Simulation summary

GGA-PBE run on orthorhombic tungsten ditelluride, freestanding sheet, thickness 1 layer finished: density of electronic states g(E) within roughly 0.2 eV on either side of the Fermi level = 0.173 states/eV per atom